{"compound": "ZrSi₅N₈", "space_group": "I-4", "method": "GFN1-xTB (tight binding)", "remark": "doubtful: the cell is unstable against strain in DFT", "G_VRH [GPa]": 59.36, "E_VRH [GPa]": 161.6, "elastic tensor component C11 [GPa]": 249.5, "elastic tensor component C12 [GPa]": 183.8, "elastic tensor component C13 [GPa]": 160.9, "elastic tensor component C33 [GPa]": 242.0}
{"compound": "CdSn2O3", "space_group": "C2/m", "system": "+2.4% uniaxial strain along [010], other dimensions held", "method": "DFT (PBE)", "electron effective mass m* [mₑ]": 0.44}
{"compound": "intermetallic RhAl₂", "space_group": "Fm-3m", "method": "MS2", "average volume per atom [Å³/atom]": 16}
{"compound": "SnPbSi2Ge4", "space_group": "I-4", "method": "hybrid DFT (HSE06)", "calculated minimum direct energy gap [eV]": 0.616}
{"compound": "Zr₅AlSiC₃", "space_group": "R3m", "method": "DFT (PBEsol)", "density [g cm⁻³]": 5.782, "avg. NN distance r_NN [Å]": 2.408, "a [Å]": 3.303, "unit cell dimension c [Å]": 49.90, "first-shell ⟨d⟩ at the Zr site [Å]": 2.300}
{"compound": "1T-hafnium disulfide", "system": "applied [1-100]–[11-20] shear of +3.38%", "method": "PET-OMAD-S+D3(BJ) (machine-learned potential)", "energy relative to the unstrained structure [meV/atom]": 4.131, "shear component of the stress tensor [GPa]": 1.944}
{"compound": "intermetallic ZrOs", "space_group": "Pm-3m", "method": "DFT (PBE)", "remark": "without LO-TO splitting", "ω_max(Γ) [cm^-1]": 177}
{"compound": "titanium tantalum oxide TiTaO₄", "space_group": "Pmn2₁", "system": "using the TiVO₄ cell parameters", "method": "SCAN", "net magnetization [μB per atom]": 0.1}
{"compound": "Zn₃SeTe₂", "space_group": "P3m1", "method": "DFT (PBE)", "density [g cm⁻³]": 5.337, "avg. NN distance r_NN [Å]": 2.577, "a [Å]": 4.272, "unit cell dimension c [Å]": 10.44, "avg. NN distance at the Zn site (4 neighbors) [Å]": 2.615}
{"compound": "MoAl3", "space_group": "I4/mmm", "method": "DFT (PBEsol)", "lowest ω_opt(Γ) (< 0 if imaginary) [cm^-1]": 197.7}
{"compound": "SiGe", "space_group": "P3m1", "observed": "Si0.5Ge0.5 (alloy, amorphous): optical gap 1.45 eV (film, hydrogenated a-Si,Ge:H, about 50 at.% Ge, glow discharge, Tauc plot)", "method": "revPBE", "calculated bandgap energy [eV]": 0.5}
{"compound": "hafnium niobium oxide HfNbO₄", "space_group": "Pmn2₁", "method": "DFT (PBEsol)", "average volume per atom [Å³/atom]": 20}
{"compound": "ordered NiGe₀.₅Si₀.₅", "space_group": "P2₁/m", "system": "[100] axis strained uniaxially by -1.2%", "method": "DFT (PBEsol)", "average volume per atom [Å³/atom]": 12}
{"compound": "TaMoSe4", "system": "sheet", "method": "DFT (LDA)", "electronic density of states near the Fermi level (within about 0.2 eV) [states/eV per atom]": 0.626}
{"compound": "BaSrHf2O6", "space_group": "P4/mmm", "method": "DFT (LDA)", "density [g cm⁻³]": 8.177, "a [Å]": 4.098, "avg. NN distance at the Hf site (6 neighbors) [Å]": 2.049}
{"compound": "Ca3PtVO6", "space_group": "R-3c", "method": "PBE+U", "a [Å]": 9.286, "unit cell dimension c [Å]": 11.20}